DFT results

| Compound | System | Method | Remark | Enthalpy relative to the separated reactants at 298 K [kJ/mol] |
|---|---|---|---|---|
| product adduct of the vapor-phase abstraction step NbI5 + CH3 → NbI4 + CH3I | S = 1/2 | PBE0-D3(BJ)//ωB97X-D3(BJ) | not checked against measurements | -135.6 |
| the product complex of the gas-phase protolysis Cu(Me-amd) + HCOOH → Cu(HCOO) + HMe-amd | singlet; HMe-amd: N,N'-dimethylacetamidine, Me-amd: N,N'-dimethylacetamidinate | r2SCAN-D4//ωB97X-D3(BJ) | not checked against measurements | -259.7 |
| post-reaction complex of the ligand exchange In(CH3)3 + SiCl4 → In(CH3)2Cl + SiCl3CH3 in the gas phase | total electron spin 0 | r2SCAN-D4//ωB97X-D3(BJ) | not checked against measurements | -124.0 |
| association complex formed by RuOF4 and AlCl3 in the gas phase before they exchange ligands to yield RuOClF3 and AlCl2F | total electron spin 0 | ωB97M-V//ωB97X-D3(BJ) | not checked against measurements | -71.7 |
| the product complex of the gas-phase silylation Ru(CH3)Cp(CO)2 + SiH4 → Ru(SiH3)(CH3)(CO)2 + CpH | singlet | r2SCAN-D4//ωB97X-D3(BJ) | not checked against measurements | 44.1 |
| an intermediate of the gas-phase reaction Hf(CH3O)3Cp + cyclo[OSiH2OSiH2] → Hf(OSiH2OSiH2OCH3)(CH3O)2Cp | singlet, with both the old and the new bonds; second reactant: a molecular model of a siloxane ring of two Si; surface modeled: silica | PBE0-D3(BJ)//ωB97X-D3(BJ) | not checked against measurements | -107.3 |
| reactant-side complex on the gas-phase potential energy surface for MoO2Br2 + Si(OOH)(OSiH3)3 → MoO(OOSi(OSiH3)3)(OH)Br2 | singlet; second reactant: a molecular model of a hydroperoxide; surface modeled: silica | ωB97M-V//ωB97X-D3(BJ) | not checked against measurements | -47.2 |
| reactant complex of the gas-phase ligand exchange Ni(CH2CHCH2)Cp + AlCl3 → Ni(CH2CHCH2)Cl + AlCpCl2 | total electron spin 0 | ωB97M-V//ωB97X-D3(BJ) | not checked against measurements; spin-contaminated | -88.5 |
| product complex of the gas-phase reaction Hf(N(CH3)2)3Cp + cyclo[NHSiH2NHSiH2] → Hf(cyclo[NSiH2NHSiH2])(N(CH3)2)2Cp + HN(CH3)2 | singlet; second reactant: a molecular model of a silazane ring of two Si; surface modeled: silicon nitride | PW6B95-D3(BJ)//ωB97X-D3(BJ) | not checked against measurements; a structure keeps a stray imaginary mode | -85.7 |
| entrance-channel complex of the gas-phase RhCl(PF3)2 + N2H4 → Rh(NH2)2Cl(PF3)2 oxidative addition | total electron spin 0 | PW6B95-D3(BJ)//ωB97X-D3(BJ) | not checked against measurements | -150.3 |
| product complex of the gas-phase silylation Co(acac)2 + SiH4 → Co(SiH3)(acac) + Hacac | quartet; Hacac: acetylacetone (enol), acac: acetylacetonate | ωB97M-V//ωB97X-D3(BJ) | not checked against measurements | 91.9 |
| the product complex of the gas-phase reaction Hf(CH3)2Cp2 + SiH(OSiH3)3 → HfH(CH3)Cp2 + Si(CH3)(OSiH3)3 | singlet; second reactant: a molecular model of a hydride; surface modeled: silica | PW6B95-D3(BJ)//ωB97X-D3(BJ) | not checked against measurements | -72.0 |
| the product complex of the gas-phase reaction Hf(CH3CH2NCH3)4 + SiH3OH → Hf(CH3CH2NCH3)3(OSiH3) + CH3CH2NHCH3 | singlet; second reactant: a molecular model of a lone silanol, in its smallest model; surface modeled: silica | PW6B95-D3(BJ)//ωB97X-D3(BJ) | not checked against measurements | -152.8 |
| reactant adduct of the vapor-phase abstraction step HfCl4 + CH3 → HfCl3 + CH3Cl | S = 1/2 | PW6B95-D3(BJ)//ωB97X-D3(BJ) | not checked against measurements; strong spin-orbit coupling is left out | -19.8 |
| Si(CH3)3(OCH3)···Si(O)(OSiH3)3 reactant complex on the gas-phase pathway to Si(CH2)(CH3)2(OCH3) + Si(OH)(OSiH3)3 | doublet; second reactant: a molecular model of a non-bridging oxygen, which is an Si-O radical; surface modeled: silica | ωB97M-V//ωB97X-D3(BJ) | not checked against measurements | -42.4 |
| reactant complex of the gas-phase reaction Si(CH3)3(N(CH3)2) + cyclo[OSiH2OSiH2] → Si(CH3)3(OSiH2OSiH2N(CH3)2) | singlet; second reactant: a molecular model of a siloxane ring of two Si; surface modeled: silica | ωB97M-V//ωB97X-D3(BJ) | not checked against measurements | -55.3 |